First-principles data

According to HSE06 hybrid DFT, Er on C's site in 4H-SiC (P63mc) (on the 2a site with 4 Si neighbours at a mean 1.89 Å, with the pure elements as reservoirs) (remark: an unsure finite-size correction; the guest's 4f shell is frozen; not checked against measurements) has a formation energy with Fermi level at valence band top (charge +5) of 4.47 eV.

At the PBE0-D3(BJ)/SMD//B3LYP-D4 level, the aqueous cleavage of the Si-O bond of Si(OH)2-O in the ring Si(OH)2O(Si(OH)2O)2 (a cluster model of strained SiO2) by acid hydrolysis with H3O⁺ (3 additional explicit H₂O, etchant at 1 mol L⁻¹, alternative pathway (associative) rather than the lowest found) (remark: this method missed its lab check; probably too high, as the hydronium must stay beside the bond) shows a Gibbs energy barrier at 25 °C (largest rise from the reactants or any minimum reached first) of 93.3 kJ/mol.